HSE06@PBE predicts that an isolated sheet of WSTe [R3m, rhombohedral] (2 layers) (remark: doubtful) has an IP of 5.90 eV.